At the r2SCAN level, a (105) slab of V5Mn4Os in P4/mmm shows a surface formation energy of 2.39 J/m2.
At the r2SCAN level, a (10-11) slab of CeAlSi2 in P-3m1 shows a surface formation energy of 0.92 J/m2.
According to r2SCAN+rVV10, a (110) slab of Pb2TeO5 in C2/c has a surface formation energy of 0.63 J/m2.
According to r2SCAN+rVV10, the (0001) surface of GaS in R-3m has a surface formation energy of 0.13 J/m2.
At the r2SCAN level, a (101) slab of Co9Si4B2 in I-42m shows a surface formation energy of 2.41 J/m2.
At the r2SCAN level, a (110) slab of Co21Ge2B6 in Fm-3m shows a surface formation energy of 2.47 J/m2.
At the r2SCAN level, the (001) surface of Nb4FeP in I422 shows a surface formation energy of 2.48 J/m2.
According to r2SCAN, a (131) slab of Ti3Be2Si3 in Cmcm has a surface formation energy of 1.96 J/m2.
At the r2SCAN level, a (100) slab of ordered ZnGeAs0.5P1.5 in C2 shows a surface formation energy of 0.91 J/m2.
At the r2SCAN level, a (100) slab of KAg9Zn2 in I4_1/amd shows a surface formation energy of 0.77 J/m2.
At the r2SCAN level, a (105) slab of Co3Ga2 in P4/mmm shows a surface formation energy of 1.71 J/m2.
At the r2SCAN level, a (310) slab of Y4Si3 in I-43d shows a surface formation energy of 1.37 J/m2.
According to r2SCAN, a (-211) slab of Ni6Pt5 in P1 has a surface formation energy of 1.80 J/m2.
According to r2SCAN, the (112) surface of MnCo5Ga2 in P4/mmm has a surface formation energy of 2.08 J/m2.
According to r2SCAN, a (110) slab of ScCo4Ge6 in I-42m (without spin polarization) has a surface formation energy of 1.32 J/m2.
At the r2SCAN+rVV10 level, a (11-20) slab of ZnInSbSe in R3m shows a surface formation energy of 0.34 J/m2.
According to PBEsol, the (105) surface of BaCr2As2 in I4/mmm has a surface formation energy of 0.97 J/m2.
According to r2SCAN, a (011) slab of CaTi2SnO6 in Pmc2_1 has a surface formation energy of 0.82 J/m2.
According to r2SCAN, a (101) slab of MgZn2Te3 in Cc has a surface formation energy of 0.33 J/m2.
According to r2SCAN, a (01-12) slab of Ca3Mg2Ni13 in R-3m has a surface formation energy of 1.54 J/m2.
At the r2SCAN level, a (10-12) slab of V2Mn4Al3 in P-3m1 shows a surface formation energy of 1.99 J/m2.
At the r2SCAN+rVV10 level, a (021) slab of C4N4S3 in P2_1/m shows a surface formation energy of 0.18 J/m2.
According to r2SCAN, the (310) surface of Nd3Cu3Bi4 in I-43d has a surface formation energy of 0.95 J/m2.
At the r2SCAN level, a (310) slab of CaAg2Cd9 in I4_1/amd (remark: perhaps lowered by a distortion) shows a surface formation energy of 0.73 J/m2.